Computed values

| formula | system | theory | remark | total spin magnetic moment (q = 0) [μ_B] | d_min of the Ga atom (bond to O, q = 0) [angstrom] | IAO charge of the Ga atom, charge state 0 [e] | highest Hirshfeld atomic spin density, on O, q = 0 [μ_B] |
|---|---|---|---|---|---|---|---|
| Ga_Hf defect near the interface between amorphous HfO2 and the amorphous InGaZn4O7 beneath it | 6.1 Å from interface 1 in a-HfO2, coordinated by 7 O | hybrid DFT (HSE06) | one site in one model | 1 | 1.87 | 1.04 | 0.81 |